* LaNi2Si2 (I4/mmm), (001) face, spin-paired calculation: r2SCAN+rVV10 surface energy 1.76 J/m2
* AcRhN (P4/mmm), (110) face: r2SCAN meta-GGA surface energy 0.92 J/m2
* NaLa2H2S2 (R-3m), (0001) face: r2SCAN meta-GGA surface energy 0.49 J/m2
* CsZn2As2 (I4/mmm), (001) face, same orientation, cut at a different position: r2SCAN+rVV10 surface energy 0.80 J/m2
* LaAgTiO4 (P4/nmm), (001) surface: r2SCAN meta-GGA surface energy 0.52 J/m2
* CuFe2S6 (P21/c), (100) face: r2SCAN+rVV10 surface energy 0.81 J/m2
* Cr2N (P-31m), (11-22) surface: r2SCAN meta-GGA surface energy 1.88 J/m2
* CrB (Cmcm), (130) face, spin-paired calculation: DFT (PBE) surface energy 3.17 J/m2
* La2InGe2 (P4/mbm), (210) face: DFT (PBE) surface energy 0.79 J/m2
* PbMgI4 (P2/m), (101) surface: r2SCAN+rVV10 surface energy 0.20 J/m2
* Ca4Co2Al4Si9 (P-3m1), (0001) face, spin-paired calculation: r2SCAN meta-GGA surface energy 1.25 J/m2
* Zr2Ta3Si4 (P21/c), (110) face: r2SCAN+rVV10 surface energy 2.61 J/m2
* Pt5GaP (P4/mmm), (001) face, same orientation, cut at a different position: r2SCAN+rVV10 surface energy 1.87 J/m2
* B20 RuGe, (100) face: r2SCAN+rVV10 surface energy 2.09 J/m2
* Cs3Cu5O4 (C2/m), (001) face: r2SCAN+rVV10 surface energy 0.33 J/m2
* Ba2Rh3Pt (R-3m), (10-11) face: r2SCAN meta-GGA surface energy 0.92 J/m2
* Ba3ScTe2Se3 (P63/mcm), (11-20) face: r2SCAN+rVV10 surface energy 0.60 J/m2
* LaRh (Pm-3m), (110) face: DFT (PBE) surface energy 0.73 J/m2
* AlSbO4 (Pnc2), (010) face: r2SCAN+rVV10 surface energy 2.26 J/m2
* Hf2Se (P-3m1), (0001) face, same orientation, cut at a different position: r2SCAN+rVV10 surface energy 1.91 J/m2
* CdTe, (210) face: DFT (PBE) surface energy 0.36 J/m2
* La2CuGaSi (Imm2), (001) face: r2SCAN meta-GGA surface energy 0.81 J/m2
* K2Li5Pt10 (Amm2), (100) face: DFT (PBE) surface energy 0.39 J/m2
* CsMgPt5Bi2 (P4/mmm), (001) face, same orientation, cut at a different position: r2SCAN+rVV10 surface energy 0.48 J/m2